Computed values

When LaY2BiTa2O12 (C2/c) is calculated with DFT (r2SCAN), the E<sub>f</sub> is -3.1 eV per atom.
We ran r2SCAN+rVV10 with HSE06 band edges on I4/mmm NbGa3(001) on F-43m ZnS(100) (remark: this method failed a lab check: a barrier's change between two metals on one substrate) and found that its Schottky barrier to the conduction band is 1.35 eV and its Schottky barrier to the valence band is 2.06 eV.
We ran r2SCAN+rVV10 on 1L-WSi<sub>2</sub>N<sub>4</sub>/Cu (111) and found that its ideal work of separation (unrelaxed) is 0.429 J/m², its interface distance d is 3.20 angstrom, its WF of the contact is 4.95 eV and its vacuum-level shift ΔE<sub>vac</sub> upon sheet adsorption is -0.842 eV.
We ran r2SCAN+rVV10 on trigonal CaMg<sub>2</sub>N<sub>2</sub> (0001) covered by cubic NaBr (100) and found that its ideal work of separation is 0.285 J/m², its minimum interfacial distance is 2.90 angstrom and its interface dipole potential is -0.180 eV.
We ran r2SCAN+rVV10 on Fm-3m LiF(100) on P4/nmm BiOBr(001), fit 2 and found that its ideal work of separation is 0.203 J/m², its minimum interfacial distance is 3.08 angstrom and its interface dipole potential is -0.359 eV.
When Cr(110) on YAlO3(100) (orthorhombic perovskite structure) is calculated with r2SCAN+rVV10 with HSE06 band edges, the Schottky barrier to the conduction band is 2.55 eV.
When GaRu<sub>2</sub>Lu (No. 225) (partner: Cu(111), face: (0 0 1)) is calculated with a learned potential, on a structure that it relaxed and DFT didn't, the work of adhesion to Cu(111) from a machine-learning potential (structure relaxed with the potential, not with DFT) is 3.59 J/m² and the W<sub>ad</sub>/W<sub>coh</sub> with Cu(111) (MLIP energies and geometry, not DFT-relaxed) is 1.01.
We ran r2SCAN+rVV10 on fluorite ThO<sub>2</sub> (111) covered by 4H-CdBr<sub>2</sub> (0001) [4H polytype] and found that its ideal work of separation is 0.367 J/m², its minimum interfacial distance is 3.48 angstrom and its interface dipole potential is -0.423 eV.